Computed values

Calculations on intermetallic Ru4Al7In5 (Cm, #8) with optB88-vdW (remark: doubtful: it includes the strain energy of another functional's geometry) yield a mixing energy relative to RuIn3 and RuAl3 in the P42/mnm structure of 57.55 meV/atom.